First-principles data

compound & symmetry & case & functional & calculated band gap [eV] & experiment \\
\hline
LiAlTe2 & I-42d & (110) surface, 20.2 Å film & HISS & 3.20 & - \\
(100) InO$_{4}$P surface & I-4 & 5.2 Å film & HSE06 & 4.81 & bulk InO4P (orthorhombic, Cmcm): band gap = 4.5 eV \\
FeRu$_{2}$V$_{5}$ & I4/mmm & - & HSE06 & 0.00 & - \\
Br$_{6}$CdMn$_{2}$ & C2/m & 2D sheet, 2 layers & HSE06 & 4.11 & - \\
(001) Bi$_{2}$HgSn$_{2}$ surface & P-1 & 23.0 Å film & LDA & 0.00 & - \\
(110) Ir$_{4}$Ru surface & I4/m & 4.3 Å film & SCAN+rVV10 & 0.00 & - \\
(11-20) CHfNbSn surface & P-3m1 & 8.2 Å film & HSE06 & 0.00 & - \\
(101) AcBrO surface & P4/nmm & 11.1 Å film & HSE12s & 4.05 & - \\
Bi$_{2}$InTe$_{4}$ & R-3m & 2D sheet, 2 layers & HISS & 0.00 & - \\
Be$_{2}$CdSe$_{3}$ & Cc & - & r²SCAN & 2.88 & - \\
(11-20) MgPbS$_{2}$ surface & R-3m & 7.8 Å film & HSE06 & 2.81 & - \\
(100) CdPb$_{2}$S$_{3}$ surface & Imm2 & 8.4 Å film & HISS & 2.19 & - \\
MgHf2O5 & Cmcm & (001) surface, 10.4 Å film & PBEsol & 3.55 & - \\
PdNi5 & P-6m2 & (11-20) surface, 6.3 Å film & HISS & 0.00 & - \\
MoO$_{6}$TeZn & P2$_{1}$2$_{1}$2 & 2D sheet, 1 layer & r2SCAN+rVV10 & 3.37 & - \\
(100) LaSb$_{2}$ surface & P4/nmm & 13.6 Å film & HSE06 & 0.00 & bulk LaSb2 (Cmce): band gap = 0 eV (a metal, no gap) \\
(11-20) NbNiP$_{2}$ surface & P6$_{3}$/mmc & 8.4 Å film & PBEsol & 0.00 & - \\
YSeF & P63/mmc & (11-20) surface, 5.9 Å film & rev-vdW-DF2 & 2.20 & - \\
BiClF$_{2}$ & Cmcm & - & HSE06 & 4.58 & - \\
AsAu$_{2}$KSe$_{4}$ & I222 & - & PBE0 & 1.93 & - \\
CuAuSn & F-43m & (110) surface, 4.3 Å film & r2SCAN+SOC & 0.00 & - \\
(11-20) La$_{2}$SbSe surface & R-3m & 4.4 Å film & vdW-DF-cx & 0.00 & - \\
AuCu2Zn & - & (110) film, about 9 Å thick ({101} on the underlying tetragonal axes), with Cd for the outermost Au & HSE06 & 0.00 & - \\
AlAs$_{3}$In$_{2}$ & Cmc2$_{1}$ & - & HSE06 & 1.18 & - \\